DFT results

| compound | space group | method | remark | result |
|---|---|---|---|---|
| C17H14CuN3S | P-1 | r²SCAN+rVV10 | - | second-order elastic constant C44 8.3 GPa; second-order elastic constant C55 9.8 GPa; second-order elastic constant C66 6.6 GPa; second-order elastic constant C14 -0.4 GPa; second-order elastic constant C15 -7.9 GPa; second-order elastic constant C16 0.1 GPa |
| Ba2LaMoO6 | C2/m | r²SCAN+U | - | energy separation to the next valence band of the same spin 1.60 eV |
| CsUF6 | R-3 | r²SCAN+U | - | nearest-neighbour U–F distance 2.08 Å; nearest-neighbour Cs–F distance 3.10 Å |
| Cs2Ca2NpO6 | C2/m | r²SCAN+U | - | mean atomic volume 19.6 Å³ per atom |
| Cs3HoEr2Te6 | C2/m | r²SCAN+rVV10 shifted to the HSE06 gap | 4f levels left out | theoretical absorption onset relative to the band gap 0.96 eV; photon energy hν at the 10 per micron onset of direct absorption 2.95 eV; optical absorption coefficient for vertical transitions at a wavelength of 589 nm 0.00 per μm; ideal solar conversion efficiency of a 0.5 micron thick PV cell without phonon-assisted absorption 4.0 % |
| Ca3RhZn8 | R3m | r2SCAN | - | Rh 4d orbital occupancy per atom 8.8; barycentre of the filled part of the Rh 4d band referenced to the Fermi energy -1.71 eV; Zn 3d orbital occupancy per atom 10; barycentre of the filled part of the Zn 3d band referenced to the Fermi energy -7.50 eV |
| YRh2Ga3 | Cmcm | r2SCAN | - | mean atomic volume 17.2 Å³ per atom |
| Mn2Pd9Cu | P4/mmm | r2SCAN | - | modulus of elasticity in shear 55.1 GPa; modulus of elasticity 149 GPa; transverse contraction ratio 0.35; density 10.7 g/cm^3; K 167 GPa; elastic anisotropy index Aᵁ 1.1 |
| CoNb2(P2O7)3 | P21/c | r²SCAN+U | - | second-order elastic constant C11 121 GPa; second-order elastic constant C12 4.3 GPa; second-order elastic constant C13 28.6 GPa; second-order elastic constant C22 125 GPa; second-order elastic constant C23 -13.9 GPa; second-order elastic constant C33 97.5 GPa |
| YCuSnSe3 | P21/m | r2SCAN | - | Vzz(Sn) 2.90 ×10²¹ V/m²; Sn quadrupolar asymmetry parameter ηQ 0.91 |
| TlPdScCl6 | P312 | r²SCAN+rVV10 | - | effective mass of electrons 8.00 m_e |
| Ce2PtSi2 | C2/m | r2SCAN | - | magnetization 0.23 T; spin polarisation at the Fermi level 59 % |
| RbNa(SH)2 | I4/m | r2SCAN | - | effective mass of electrons 0.38 m_e |
| SnBi3 | Pmmn | r²SCAN+rVV10 | - | interband contribution to ε2 at 3 eV 6.2; interband contribution to ε2 at 5 eV 3.0 |
| Sr2Rh3PtBi4 | P-4m2 | r²SCAN+rVV10 | - | average Bader charge of Sr 1.43 e; average Bader charge of Rh -0.76 e; average Bader charge of Pt -0.96 e; average Bader charge of Bi 0.10 e |
| Ca2Pt2Sn | C2/c | r2SCAN | - | second-order elastic constant C46 3.5 GPa |
| CoPdPt | Cmcm | r2SCAN | - | magnetic moment per atom 0.94 μB per atom |
| Pu2CS | R-3m | r2SCAN | - | largest local spin moment inside an integration sphere 4.34 Bohr magnetons |
| Rb4CoSi2O7 | P-1 | r²SCAN+U | - | nearest-neighbour Si–O distance 1.60 Å; nearest-neighbour Co–O distance 2.00 Å; nearest-neighbour Rb–O distance 2.80 Å |
| C3S8 | P-1 | HSE06 | - | theoretical band gap 2.18 eV |
| Rb3Li2PuF9 | P-3m1 | r²SCAN+U | - | convex hull distance ΔE_hull 74 meV per atom; density 4.75 g/cm^3 |
| C12H20ClN5 | P-1 | r²SCAN+rVV10 | - | electron effective mass at 18° from the b axis 16 m_e; electron effective mass at 13° from the c axis 25 m_e |
| La2NiInO6 | P21/c | r²SCAN+U | - | electron effective mass along the b axis 0.74 m_e; electron effective mass along a direction 14° from [100] 3.6 m_e; me* (14° from c*) 11 m_e |
| SrRh2Zn | R-3m | r2SCAN | - | compression modulus 81 GPa |